crystal	space group	method	lowest q = 0 optical phonon frequency ν_opt (minus sign if imaginary) [1/cm]
SrCaPBr	P4/mmm	WC	68.95